Relaxed structures from a DFT study of these cases:
- an N vacancy with added H near the interface of Si3N4 on Si(001)
- an N vacancy near the interface of Si3N4 on Si(001)

They can include metastable forms and reference structures, such as a clean host or a free molecule. Learned potentials proposed many of the starting structures, and made any amorphous part.

A periodic cell (H19N71Si163, charge +2), relaxed in r2SCAN:
253
Lattice="11.5491 0 0 0 11.5491 0 0.5542 0.4135 28.1478" pbc="T T T"
N 6.818 3.542 -0.003
N 11.363 5.021 0.09
Si 6.582 8.962 0.069
N 6.549 10.65 0.1
H 0.108 5.96 0.331
N 4.041 3.909 0.505
N 4.147 0.231 0.55
Si 9.704 0.448 0.767
Si 9.908 4.529 1.013
Si 9.732 8.455 0.976
Si 2.467 3.457 1.172
Si 5.651 3.791 1.248
Si 2.542 11.517 1.232
Si 2.816 7.728 1.318
Si 5.636 11.423 1.4
Si 5.213 7.833 1.546
Si 9.963 2.341 2.22
Si 2.122 5.672 2.346
Si 9.761 6.381 2.382
Si 5.887 5.812 2.519
Si 9.636 10.204 2.469
Si 5.995 1.906 2.588
Si 2.162 9.637 2.569
Si 2.254 1.79 2.711
Si 5.713 9.686 2.92
Si 8.036 2.151 3.731
Si 0.179 6.054 3.702
Si 0.192 2.138 3.795
Si 7.869 6.052 3.782
Si 0.099 9.887 3.762
Si 3.962 5.773 3.889
Si 7.825 9.851 3.94
Si 4.139 1.929 4.054
Si 3.837 9.736 4.213
Si 0.175 4.106 5.107
Si 7.925 4.075 5.115
Si 0.16 7.929 5.136
Si 0.159 0.218 5.199
Si 7.891 0.263 5.227
Si 7.846 7.894 5.239
Si 4.038 3.926 5.298
Si 3.941 7.704 5.314
Si 3.998 0.12 5.491
Si 9.822 4.059 6.513
Si 9.802 7.863 6.547
Si 9.803 0.176 6.601
Si 2.055 4.031 6.559
Si 6.013 4.031 6.554
Si 2.013 7.849 6.609
Si 5.922 7.843 6.594
Si 2.007 0.201 6.688
Si 6.006 0.185 6.679
Si 9.804 2.151 7.908
Si 5.959 5.933 7.949
Si 9.803 5.952 7.927
Si 9.797 9.768 7.949
Si 5.969 2.147 7.972
Si 2.031 2.154 7.981
Si 2.045 5.933 7.954
Si 2.056 9.767 7.973
Si 5.96 9.758 7.97
Si 4.001 2.157 9.286
Si 7.902 2.152 9.305
Si 11.676 2.152 9.34
Si 11.699 5.934 9.328
Si 4.001 5.959 9.278
Si 7.878 5.952 9.3
Si 7.873 9.742 9.332
Si 11.704 9.747 9.348
Si 4.008 9.777 9.301
Si 4.005 0.19 10.587
Si 7.881 0.188 10.591
Si 11.701 0.179 10.617
Si 3.992 4.071 10.671
Si 7.873 4.07 10.698
Si 11.701 4.062 10.731
Si 4.005 7.85 10.691
Si 7.859 7.822 10.727
Si 11.711 7.818 10.738
Si 2.088 0.212 11.944
Si 5.941 0.227 11.91
Si 5.913 4.087 12.027
Si 9.785 11.679 11.958
Si 2.098 4.082 12.078
Si 9.782 4.074 12.08
Si 2.105 7.833 12.106
Si 5.91 7.835 12.091
Si 9.779 7.787 12.096
Si 2.122 2.11 13.338
Si 5.878 2.13 13.299
Si 9.78 2.065 13.261
Si 9.782 9.763 13.339
Si 2.063 9.861 13.309
Si 5.976 9.878 13.268
Si 5.878 5.914 13.54
Si 2.125 5.931 13.579
Si 9.783 5.922 13.579
Si 7.835 2.012 14.539
Si 4.037 10.021 14.545
Si 11.702 2.046 14.582
Si 7.861 9.75 14.677
Si 11.697 9.788 14.691
Si 4.011 2.203 14.758
Si 7.797 5.845 14.914
Si 11.745 5.938 14.961
Si 4.016 5.921 15.078
Si 4.144 8.206 15.929
Si 7.844 11.716 15.954
Si 11.607 11.737 15.992
Si 4.016 0.291 16.083
Si 7.819 3.74 16.08
Si 11.662 3.82 16.085
Si 7.78 7.869 16.135
Si 11.844 7.987 16.219
Si 3.969 3.813 16.536
H 9.62 9.806 17.153
Si 1.98 0.266 17.308
Si 9.687 0.706 17.313
Si 9.746 3.171 17.284
Si 9.754 8.313 17.285
Si 2.385 8.663 17.338
Si 5.913 8.51 17.442
Si 5.999 11.677 17.391
Si 6.114 3.194 17.639
Si 1.774 3.373 17.687
N 6.034 10.106 18.191
N 2.167 10.272 18.188
N 1.599 1.671 18.436
N 6.215 1.526 18.472
N 2.784 7.459 18.554
H 6.371 6.586 18.717
N 5.673 7.325 18.7
N 9.726 4.002 18.889
N 1.281 4.571 18.935
H 11.583 7.285 18.914
H 6.778 10.075 18.898
N 6.553 4.284 18.975
N 3.967 5.085 19.444
Si 4.2 6.815 19.375
N 11.196 9.898 19.405
Si 9.977 11.156 19.418
Si 1.364 7.416 19.535
Si 9.871 8.698 19.591
Si 8.142 4.048 19.69
Si 11.266 4.28 19.728
Si 1.306 10.152 19.676
Si 0.763 1.443 19.974
H 2.747 0.363 20.122
N 8.821 10.066 20.133
Si 6.32 1.64 20.229
Si 5.261 4.202 20.206
Si 2.414 4.976 20.233
N 10.78 0.744 20.388
N 0.426 2.949 20.622
N 1.708 8.823 20.557
N 4.908 2.584 20.719
N 7.681 2.625 20.66
N 1.902 11.67 20.66
H 10.171 1.471 20.764
N 1.72 6.417 20.822
H 4.06 9.983 20.901
N 9.345 7.742 20.971
H 6.231 8.596 21.011
N 8.342 5.035 21.109
N 4.202 7.186 21.155
N 10.914 5.072 21.263
N 5.968 0.472 21.491
Si 2.643 7.778 21.506
H 6.548 5.607 21.556
Si 8.429 9.189 21.591
N 5.738 5.003 21.666
Si 9.561 6.138 21.68
N 6.712 9.138 21.728
N 3.038 4.507 21.815
N 4.072 10.162 21.906
Si 11.13 3.475 21.995
Si 8.207 3.573 22.02
Si 4.745 1.601 22.162
Si 4.336 5.767 22.213
Si 5.781 10.469 22.28
Si 2.952 11.427 22.349
N 9.701 2.725 22.354
H 11.629 8.633 22.433
H 11.038 11.568 22.785
N 11.335 7.875 23.041
Si 2.093 4.063 23.107
N 2.453 8.028 23.111
N 0.708 3.136 23.206
N 9.03 9.52 23.222
N 9.292 6.394 23.419
N 7.967 3.798 23.741
N 8.202 0.921 23.848
N 5.322 1.962 23.79
Si 9.845 8.053 23.838
N 2.179 10.814 23.813
N 10.921 11.529 23.798
Si 9.069 2.398 23.916
N 4.314 5.989 23.938
Si 1.147 7.35 23.888
N 6.068 10.767 23.988
N 1.516 5.644 24.055
Si 9.246 11.068 24.173
H 4.491 7.883 24.26
Si 2.706 9.173 24.346
Si 6.555 0.844 24.424
N 3.021 3.621 24.425
Si 8.419 5.314 24.506
H 0.81 5.196 24.715
N 4.33 8.771 24.73
Si 11.942 2.727 24.842
Si 0.832 11.522 24.759
Si 3.034 5.287 24.941
N 7.096 6.301 24.93
Si 4.396 2.779 25.04
N 10.253 2.514 25.077
Si 5.571 5.629 25.06
N 1.42 8.308 25.313
Si 5.584 9.739 25.308
N 1.29 1.482 25.499
N 10.116 8.377 25.552
N 5.158 4.14 25.778
N 8.831 10.831 25.843
N 11.957 4.112 25.873
N 9.127 4.877 26.038
N 11.979 10.645 26.111
N 6.561 1.004 26.156
N 3.894 1.719 26.286
Si 10.312 3.721 26.274
N 7.001 8.839 26.282
Si 11.689 8.977 26.261
Si 8.84 9.223 26.36
Si 6.814 7.085 26.487
N 4.735 10.579 26.494
N 2.819 5.431 26.615
N 5.248 6.491 26.606
Si 2.292 1.71 26.942
Si 5.022 0.631 26.985
H 4.065 10.024 27.012
Si 7.998 11.943 27.012
Si 4.473 5.069 27.147
Si 1.402 4.575 27.192
H 10.354 3.232 27.646
Si 8.584 5.073 27.714
N 7.836 6.593 27.723
Si 12.004 11.047 27.801
N 9.036 1.345 27.86
N 2.062 3.18 27.919
H 2.999 8.329 28.031
N 11.613 9.223 28.012
N 2.028 11.879 27.983
H 7.703 2.986 28.078
H 8.427 7.313 28.124
N 8.86 9.018 28.065

A periodic cell (H19N71Si163, charge +2), relaxed in r2SCAN:
253
Lattice="11.5491 0 0 0 11.5491 0 0.5542 0.4135 28.1478" pbc="T T T"
N 11.36 5.021 0.095
Si 6.582 8.957 0.073
N 6.522 10.644 0.071
H 0.12 5.948 0.363
N 4.135 0.215 0.527
N 4.038 3.902 0.505
Si 9.682 0.442 0.776
Si 9.902 4.526 1.013
Si 9.726 8.447 0.986
Si 2.465 3.457 1.177
Si 5.648 3.789 1.25
Si 2.534 11.511 1.229
Si 2.813 7.726 1.319
Si 5.627 11.421 1.385
Si 5.211 7.827 1.546
Si 9.953 2.338 2.222
Si 2.12 5.671 2.351
Si 9.753 6.374 2.386
Si 5.885 5.808 2.522
Si 9.628 10.198 2.476
Si 5.989 1.9 2.584
Si 2.158 9.634 2.57
Si 2.25 1.786 2.709
Si 5.712 9.687 2.912
Si 8.028 2.145 3.733
Si 0.175 6.05 3.704
Si 0.186 2.132 3.793
Si 7.864 6.047 3.788
Si 0.095 9.884 3.766
Si 3.961 5.771 3.892
Si 7.818 9.847 3.945
Si 4.135 1.924 4.054
Si 3.838 9.735 4.211
Si 0.173 4.1 5.107
Si 7.921 4.069 5.119
Si 0.157 7.925 5.139
Si 0.157 0.215 5.202
Si 7.888 0.259 5.232
Si 7.843 7.89 5.243
Si 4.037 3.922 5.3
Si 3.942 7.703 5.316
Si 3.997 0.117 5.493
Si 9.82 4.054 6.516
Si 9.801 0.173 6.606
Si 2.053 4.026 6.56
Si 6.01 4.026 6.559
Si 2.012 7.847 6.609
Si 5.921 7.839 6.599
Si 9.8 7.86 6.551
Si 2.007 0.198 6.69
Si 6.004 0.182 6.685
Si 9.804 2.148 7.915
Si 9.803 5.948 7.93
Si 5.969 2.144 7.978
Si 2.031 2.151 7.984
Si 2.045 5.93 7.954
Si 5.959 5.93 7.955
Si 2.057 9.764 7.975
Si 5.961 9.754 7.976
Si 9.797 9.765 7.954
Si 7.902 2.15 9.313
Si 11.678 2.149 9.345
Si 4.001 2.154 9.291
Si 7.879 5.949 9.306
Si 11.701 5.932 9.331
Si 4 5.956 9.28
Si 7.875 9.739 9.338
Si 4.008 9.774 9.305
Si 11.706 9.744 9.352
Si 4.007 0.186 10.592
Si 7.884 0.184 10.599
Si 11.705 0.176 10.622
Si 3.993 4.07 10.675
Si 7.875 4.068 10.708
Si 11.706 4.061 10.735
Si 4.006 7.845 10.694
Si 7.864 7.819 10.734
Si 11.716 7.815 10.741
Si 5.942 0.223 11.915
Si 2.092 0.207 11.95
Si 5.911 4.087 12.034
Si 9.79 11.675 11.964
Si 2.102 4.081 12.085
Si 9.789 4.072 12.087
Si 2.109 7.831 12.112
Si 5.911 7.83 12.093
Si 9.786 7.786 12.103
Si 2.13 2.107 13.344
Si 5.878 2.129 13.302
Si 9.793 2.062 13.266
Si 9.792 9.761 13.349
Si 2.068 9.856 13.317
Si 5.975 9.871 13.271
Si 5.878 5.915 13.549
Si 2.13 5.931 13.588
Si 9.793 5.921 13.586
Si 7.841 2.014 14.531
Si 11.714 2.036 14.591
Si 4.04 10.02 14.557
Si 7.863 9.742 14.673
Si 11.708 9.788 14.705
Si 4.016 2.196 14.768
Si 7.804 5.846 14.915
Si 11.755 5.935 14.975
Si 4.019 5.927 15.093
Si 7.847 11.715 15.935
Si 4.132 8.215 15.955
Si 11.639 11.735 16.013
Si 4.016 0.285 16.1
Si 7.839 3.741 16.075
Si 11.683 3.81 16.093
Si 7.783 7.867 16.14
Si 11.854 7.987 16.234
Si 3.975 3.812 16.541
H 9.626 9.801 17.152
Si 9.687 0.686 17.289
Si 9.763 3.155 17.279
Si 9.759 8.308 17.29
Si 2.002 0.267 17.367
Si 5.918 8.519 17.449
Si 2.378 8.692 17.377
Si 6.012 11.682 17.381
Si 6.131 3.202 17.626
Si 1.791 3.349 17.706
N 6.06 10.116 18.189
N 2.155 10.276 18.241
N 6.239 1.535 18.455
N 1.625 1.675 18.463
N 2.785 7.469 18.575
H 6.377 6.608 18.741
N 5.678 7.347 18.722
N 9.75 3.988 18.888
N 1.3 4.567 18.938
H 11.581 7.269 18.932
H 6.822 10.086 18.878
N 6.578 4.297 18.962
N 3.984 5.101 19.45
Si 4.202 6.831 19.385
N 11.191 9.904 19.441
Si 9.967 11.154 19.395
Si 1.361 7.417 19.553
Si 9.883 8.704 19.593
Si 8.165 4.05 19.677
Si 11.292 4.263 19.73
Si 1.304 10.197 19.759
Si 0.804 1.409 20.018
N 8.805 10.062 20.12
Si 6.342 1.651 20.205
Si 5.29 4.225 20.19
Si 2.427 4.974 20.233
N 10.726 0.825 20.282
H 10.1 1.6 20.474
N 7.707 2.626 20.645
N 0.46 2.943 20.639
N 1.685 8.81 20.577
N 4.945 2.611 20.696
N 1.734 6.411 20.837
H 4.09 9.94 20.815
N 1.728 11.62 20.775
N 9.351 7.743 20.976
H 6.23 8.607 20.976
N 8.351 5.036 21.1
N 4.206 7.192 21.177
N 10.924 5.068 21.261
N 5.984 0.49 21.476
Si 2.646 7.787 21.512
H 6.557 5.632 21.558
Si 8.417 9.187 21.573
N 5.756 5.016 21.662
Si 9.569 6.134 21.671
N 6.696 9.14 21.711
N 3.055 4.498 21.817
N 4.056 10.184 21.807
Si 11.136 3.467 21.989
Si 8.213 3.576 22.009
Si 2.937 11.508 22.015
Si 4.751 1.623 22.111
Si 4.344 5.761 22.209
Si 5.762 10.479 22.237
N 9.704 2.741 22.366
H 11.608 8.595 22.373
H 11.051 11.611 22.767
Si 2.094 4.064 23.098
N 11.332 7.896 23.054
N 2.439 8.078 23.118
N 0.707 3.146 23.213
N 9.008 9.512 23.218
N 9.291 6.389 23.415
N 7.949 3.795 23.736
N 8.2 0.919 23.837
N 5.29 1.951 23.767
Si 9.833 8.05 23.83
N 10.93 11.49 23.775
Si 9.062 2.403 23.912
N 4.311 5.979 23.938
Si 1.142 7.369 23.886
N 6.045 10.767 23.959
N 2.327 10.896 23.953
N 1.517 5.662 24.052
H 4.543 7.862 24.215
Si 9.23 11.054 24.152
Si 6.543 0.842 24.393
N 3.004 3.622 24.431
Si 2.751 9.12 24.406
Si 8.413 5.309 24.497
H 3.022 11.453 24.478
H 0.802 5.219 24.699
N 4.377 8.726 24.726
Si 11.937 2.747 24.841
Si 0.766 11.544 24.8
Si 3.025 5.29 24.94
N 7.09 6.295 24.924
Si 4.383 2.777 25.026
N 10.249 2.507 25.075
Si 5.569 5.615 25.059
N 1.425 8.31 25.332
Si 5.611 9.73 25.289
N 1.268 1.489 25.509
N 10.114 8.372 25.551
N 5.153 4.125 25.779
N 8.821 10.826 25.826
N 11.945 4.121 25.879
N 9.116 4.868 26.033
N 6.547 0.997 26.13
N 11.933 10.646 26.13
N 3.87 1.689 26.253
Si 10.301 3.714 26.276
N 7.002 8.835 26.273
Si 11.677 8.97 26.275
Si 8.838 9.221 26.357
N 4.699 10.57 26.44
Si 6.812 7.078 26.48
N 2.816 5.432 26.616
N 5.25 6.477 26.606
Si 5.014 0.616 26.965
Si 2.279 1.712 26.952
H 4.132 9.981 27.04
Si 7.986 11.938 26.993
Si 4.47 5.06 27.147
Si 1.397 4.579 27.193
H 10.345 3.218 27.645
Si 8.58 5.071 27.709
N 7.839 6.595 27.714
Si 11.985 11.043 27.825
N 9.021 1.33 27.854
N 2.063 3.181 27.915
H 2.999 8.33 28.031
N 11.612 9.213 28.025
N 2.013 11.876 27.982
H 7.694 2.986 28.072
N 7.366 3.956 28.143
H 8.43 7.312 28.118
N 8.86 9.023 28.064

A periodic cell (H19N71Si163, charge +1, net moment 1 μB), relaxed in r2SCAN:
253
Lattice="11.5491 0 0 0 11.5491 0 0.5542 0.4135 28.1478" pbc="T T T"
N 6.856 3.526 0.022
N 11.397 5.015 0.083
Si 6.567 8.95 0.054
N 6.543 10.641 0.099
H 0.124 5.968 0.291
N 4.042 3.93 0.475
N 4.155 0.215 0.566
Si 9.713 0.456 0.789
Si 9.924 4.545 0.983
Si 9.722 8.467 0.97
Si 2.481 3.457 1.156
Si 5.65 3.797 1.224
Si 2.545 11.513 1.242
Si 2.814 7.724 1.324
Si 5.648 11.417 1.411
Si 5.21 7.828 1.544
Si 9.966 2.361 2.219
Si 2.126 5.665 2.346
Si 9.77 6.386 2.37
Si 5.89 5.808 2.513
Si 9.635 10.205 2.478
Si 5.994 1.916 2.583
Si 2.165 9.633 2.578
Si 2.264 1.799 2.708
Si 5.722 9.677 2.924
Si 8.037 2.161 3.729
Si 0.183 6.055 3.701
Si 0.198 2.145 3.792
Si 7.877 6.053 3.773
Si 0.101 9.886 3.769
Si 3.968 5.772 3.889
Si 7.829 9.851 3.951
Si 4.144 1.929 4.058
Si 3.845 9.735 4.218
Si 0.181 4.109 5.11
Si 7.929 4.081 5.118
Si 0.165 7.927 5.141
Si 0.164 0.223 5.199
Si 7.894 0.27 5.229
Si 7.854 7.89 5.242
Si 4.045 3.928 5.303
Si 3.949 7.702 5.319
Si 4.005 0.121 5.495
Si 9.827 4.062 6.518
Si 9.808 0.181 6.604
Si 2.061 4.034 6.564
Si 6.019 4.035 6.561
Si 2.019 7.849 6.613
Si 5.93 7.842 6.6
Si 9.808 7.863 6.555
Si 2.012 0.203 6.691
Si 6.012 0.188 6.687
Si 9.81 2.154 7.917
Si 9.81 5.953 7.937
Si 2.037 2.156 7.987
Si 5.976 2.151 7.981
Si 2.051 5.935 7.961
Si 5.966 5.935 7.96
Si 2.063 9.769 7.978
Si 5.969 9.759 7.976
Si 9.803 9.771 7.954
Si 4.007 2.16 9.296
Si 7.908 2.156 9.317
Si 11.684 2.155 9.35
Si 11.708 5.936 9.339
Si 4.007 5.961 9.287
Si 7.885 5.954 9.313
Si 7.881 9.744 9.341
Si 4.015 9.779 9.308
Si 11.711 9.749 9.355
Si 4.013 0.191 10.596
Si 7.888 0.189 10.602
Si 11.709 0.181 10.627
Si 3.998 4.076 10.683
Si 7.879 4.073 10.715
Si 11.71 4.065 10.743
Si 7.869 7.825 10.74
Si 11.721 7.821 10.749
Si 4.012 7.851 10.701
Si 5.947 0.229 11.921
Si 2.097 0.212 11.956
Si 5.916 4.092 12.044
Si 9.792 11.679 11.969
Si 2.107 4.086 12.095
Si 9.792 4.077 12.095
Si 2.114 7.836 12.121
Si 5.916 7.835 12.102
Si 9.79 7.79 12.112
Si 5.88 2.132 13.312
Si 9.794 2.065 13.272
Si 2.072 9.863 13.326
Si 5.98 9.877 13.278
Si 2.134 2.11 13.352
Si 9.794 9.767 13.357
Si 2.133 5.935 13.6
Si 5.881 5.92 13.561
Si 9.796 5.924 13.597
Si 7.844 2.018 14.541
Si 11.715 2.038 14.596
Si 4.046 10.027 14.565
Si 7.864 9.745 14.684
Si 11.71 9.795 14.711
Si 4.019 2.2 14.78
Si 7.807 5.849 14.93
Si 11.757 5.938 14.988
Si 4.021 5.931 15.108
Si 7.851 11.719 15.945
Si 4.131 8.223 15.964
Si 11.643 11.74 16.022
Si 4.021 0.289 16.114
Si 7.839 3.741 16.09
Si 11.684 3.808 16.102
Si 7.785 7.872 16.155
Si 11.852 7.996 16.241
Si 3.975 3.811 16.559
H 9.625 9.813 17.144
Si 9.691 0.686 17.3
Si 9.765 3.15 17.291
Si 9.76 8.323 17.306
Si 2.004 0.269 17.383
Si 2.377 8.703 17.386
Si 6.019 11.687 17.398
Si 5.915 8.52 17.462
Si 6.133 3.193 17.646
Si 1.788 3.343 17.72
N 6.063 10.118 18.195
N 2.149 10.28 18.25
N 6.251 1.533 18.475
N 1.635 1.669 18.477
N 2.779 7.47 18.562
N 5.663 7.352 18.731
H 6.377 6.63 18.783
N 9.748 3.968 18.902
N 1.289 4.568 18.926
H 11.584 7.287 18.923
H 6.806 10.086 18.903
N 6.573 4.291 18.976
N 3.968 5.103 19.429
Si 4.184 6.831 19.395
Si 9.972 11.172 19.419
N 11.19 9.92 19.458
Si 1.362 7.418 19.553
Si 9.881 8.723 19.613
Si 8.158 4.045 19.688
Si 11.294 4.255 19.744
Si 1.31 10.202 19.785
Si 0.831 1.398 20.052
N 8.804 10.083 20.137
Si 6.32 1.652 20.242
Si 5.261 4.229 20.19
Si 2.412 4.961 20.245
N 10.733 0.855 20.284
H 10.122 1.637 20.491
N 0.516 2.952 20.648
N 1.694 8.803 20.573
N 4.907 2.608 20.655
N 7.706 2.619 20.675
N 1.724 6.402 20.823
H 4.065 9.97 20.834
N 1.726 11.606 20.814
N 9.333 7.753 20.977
H 6.198 8.606 21.032
N 8.362 5.043 21.099
N 4.184 7.169 21.179
N 10.941 5.071 21.263
N 5.888 0.505 21.484
Si 2.62 7.763 21.535
H 6.538 5.598 21.595
Si 8.402 9.203 21.588
N 5.728 4.99 21.681
Si 9.588 6.143 21.673
N 6.683 9.174 21.726
N 3.041 4.492 21.814
N 4.035 10.127 21.844
Si 4.521 1.617 22.043
Si 11.259 3.5 22.035
Si 8.281 3.578 21.998
Si 4.296 5.734 22.212
Si 2.822 11.343 22.188
Si 5.718 10.496 22.252
N 9.783 2.794 22.372
H 11.588 8.752 22.476
Si 2.541 3.229 22.828
H 11.051 11.572 22.77
N 11.313 7.962 23.048
N 2.43 8.057 23.131
N 0.852 3.039 23.197
N 8.988 9.523 23.232
N 9.291 6.392 23.416
H 6.038 2.856 23.532
N 7.946 3.763 23.715
N 8.226 0.915 23.826
N 5.418 2.06 23.782
Si 9.826 8.063 23.835
N 2.185 10.839 23.788
N 10.928 11.511 23.782
Si 9.115 2.388 23.89
N 4.228 5.949 23.927
Si 1.107 7.428 23.929
N 6.009 10.797 23.979
N 1.348 5.786 24.113
H 4.456 7.88 24.247
Si 9.266 11.054 24.163
Si 2.701 9.218 24.336
Si 6.609 0.796 24.436
N 3.075 3.552 24.404
Si 8.392 5.305 24.483
H 0.598 5.281 24.583
N 4.324 8.775 24.709
Si 0.841 11.529 24.745
Si 12.005 2.733 24.825
Si 2.824 5.242 24.77
N 7.048 6.28 24.89
N 10.294 2.495 25.047
Si 5.496 5.644 25.036
Si 4.417 2.816 25.142
N 1.417 8.43 25.325
Si 5.569 9.732 25.296
N 1.321 1.476 25.508
N 10.107 8.385 25.555
N 5.248 4.133 25.805
N 8.822 10.828 25.837
N 11.958 4.064 25.897
N 9.117 4.851 26.003
N 11.914 10.711 26.121
N 6.577 0.984 26.157
Si 10.316 3.695 26.245
N 3.923 1.689 26.303
N 6.994 8.831 26.266
Si 11.673 9.035 26.257
Si 6.788 7.07 26.449
Si 8.829 9.217 26.353
N 2.821 5.349 26.505
N 4.743 10.555 26.51
N 5.208 6.516 26.581
Si 2.298 1.698 26.946
Si 5.046 0.599 27.005
H 4.064 10.001 27.016
Si 8.014 11.928 27.021
Si 4.448 5.074 27.098
Si 1.42 4.562 27.164
H 10.28 3.228 27.626
Si 8.594 5.065 27.681
N 7.822 6.577 27.677
Si 11.995 11.074 27.809
N 9.037 1.328 27.881
N 2.076 3.169 27.924
H 2.992 8.325 28.039
N 11.6 9.255 28.014
N 2.036 11.871 27.992
H 7.751 2.971 28.123
H 8.402 7.302 28.087
N 8.845 9.008 28.061
